Calculated properties

crystal; symmetry; method; result
Zn2GeSiSb3As; P1, triclinic; DFT-r2SCAN; Sb–neighbour distance averaged over the 4 closest atoms 2.623 Å
Ir2SbAsSe2; P21; DFT-r2SCAN; "Sb–neighbour distance averaged over the 4 closest atoms 2.579 Å; As–neighbour distance averaged over the 4 closest atoms 2.496 Å"
MgCdSi2Sb3P; P1, triclinic; DFT-r2SCAN; Sb–neighbour distance averaged over the 4 closest atoms 2.700 Å